Calculated properties

| crystal | symmetry | method | density of states within about 0.4 eV of the Fermi level [states/eV per atom] |
|---|---|---|---|
| Ti₂Rh | I4/mmm, tetragonal | SCAN | 0.569 |